Calculations on the N_O defect in a-In-Ga-O (In/Ga = 1/1) (where the host O had one 2.02 Å bond to Ga and three bonds to In of 2.09, 2.17 and 2.33 Å) with DFT-r2SCAN (remark: a learned potential made the glass; not checked against measurements, and a related check on crystals missed; the RPA puts such levels lower in energy; one site in one model) yield a transition level below conduction band (+1/-1) of 1.30 eV.

With r2SCAN+rVV10 on rescaled PBEsol geometries, we obtain for cleavage through a sheet of Mg on Co sites in the (0001) plane of Co (space group P63/mmc) (4.78 Mg per nm² or 1 per 4 primitive cells of the plane, neutral cell, cut between atomic planes 1.98 Å apart) (remark: not checked against measurements) a change in the rigid work of separation per Mg atom (from the pure crystal's) of -0.73 eV, a peak traction (in rigid separation, estimated at PBEsol's peak opening) of 32.6 GPa and a relative change in the peak traction (from the pure crystal's, estimated at PBEsol's peak opening) of -11.5 %.

Calculations on LiNi2Si (space group Fm-3m) (r2SCAN-optimized geometry) with r2SCAN + Boltzmann transport with a constant relaxation time (remark: this method missed its lab check on Hall coefficients for a constant mean free path) yield an ordinary weak-field Hall coefficient at 295 K (negative if electron-like) of 0.429 ×10⁻¹⁰ m³/C.

Calculations on a vacant gallium site in GaN (spin-polarized, total moment 2 μB at charge state -1 and 1 μB at charge state -2) with DFT-HSE06 (remark: such values missed their lab check) yield a relaxation energy (charge -1, from the geometry of charge -2) of 0.52 eV, a Huang Rhys factor (charge -1, from the geometry of charge -2) of 12, an effective phonon energy (charge -1, along the -1/-2 configuration coordinate) of 35 meV, a relaxation energy (charge -2, from the geometry of charge -1) of 0.57 eV, a Huang Rhys factor (charge -2, from the geometry of charge -1) of 13 and an effective phonon energy (charge -2, along the -1/-2 configuration coordinate) of 39 meV.

With LAK on r2SCAN geometries, we obtain for an O atom (bonded to 1 In, 2 Ga and 1 Zn; 3.80 Å from the defect) at an O vacancy (charge +2; the missing O was bonded to 1 Ga and 2 Zn; nearest metals Zn at 1.9 Å, Zn at 2.0 Å, Ga at 2.2 Å, Zn at 3.3 Å and Ga at 3.5 Å) in amorphous InGaZnO4 of low density (5.24 g/cm³) (remark: such values missed their lab check; a learned potential made the glass) a quadrupole coupling C_Q of ¹⁷O of 3.53 MHz.

Calculations on gas-phase H2O oxidative addition at the iridium center of [Ir(acac)(CO)] affording [IrH(acac)(OH)(CO)] (acac: acetylacetonate) with r2SCAN-D4//ωB97X-D3(BJ) (remark: the same calculation in ωB97M-V missed its lab check on transition metals' reaction enthalpies) yield a reaction enthalpy at 298 K of -131.6 kJ/mol.

Calculations on one H atom captured in an O vacancy in a-InGaZnO_x (In:Ga:Zn = 1:4:1) with DFT-HSE06 (remark: a learned potential made the glass; not checked against measurements) yield a standard deviation over sites of the lowest single-hop barrier (charge +1, from H on metal to a hydroxyl) of 0.16 eV and a standard deviation over sites of the lowest single-hop barrier (charge +1, H moves among the metals) of 0.75 eV.

With transition-state theory on optB88-vdW//r2SCAN+rVV10, we obtain for the reaction [CH2O]* + HfCl4 → Cl* + [CH2O]HfCl3* at a full inhibitor layer of trimethoxy(propyl)silane (bound by Si(nPr)(OMe)3 → SiC5H13O2* + CH2O* + ½ H2; 2.0 per nm²) on pristine Mo(110) (supercell area 1.54 nm², p_gas = 10 Pa) (remark: not checked against measurements; the product can fall back, so it assumes a further step that takes 1 s; with estimated vibrations) a log10 of the net rate per site in s⁻¹, ignoring competing reactions (150 °C) of -4.9, a log10 of the net rate per site in s⁻¹, ignoring competing reactions (250 °C) of -6.2 and a log10 of the net rate per site in s⁻¹, ignoring competing reactions (350 °C) of -7.3.

Calculations on the gas-phase oxidative addition Rh(C2H4)(acac) + SiH2Cl2 → RhH(SiHCl2)(C2H4)(acac) (acac: acetylacetonate) with ωB97X-D3(BJ) (remark: the bond is only partly broken in the product) yield a reaction entropy at 298 K and 1 bar of -181.4 J/(mol K) and a zero-point contribution to the reaction enthalpy of 8.2 kJ/mol.

Calculations on cleavage of the SeO–Br bond in gas-phase SeOBr with PBE0-D3(BJ)//ωB97X-D3(BJ) (remark: not checked against measurements) yield a bond dissociation energy at 0 K of 1.91 eV.

With r2SCAN+rVV10//rev-vdW-DF2, we obtain for the sublimation 1/2 Ga2(NHtBu)2H4(s) → GaC4H12N(g) (molecular crystal, space group Pccn, 4 formula units per primitive cell) (remark: the same calculation in rev-vdW-DF2 missed its lab check on differences between like compounds) a static sublimation energy (no vibrations) of 151.2 kJ/mol and a sublimation enthalpy at 298 K (estimated as the static energy minus 2RT) of 146.2 kJ/mol.

Calculations on amorphous gallium zinc oxide with Ga:Zn = 1:1 with DFT-r2SCAN (remark: a learned potential made the glass) yield a share of linked metal-oxygen polyhedra that share a corner of 90 %, a share of linked metal-oxygen polyhedra that share an edge of 10 % and a share of linked metal-oxygen polyhedra that share a face of 0 %.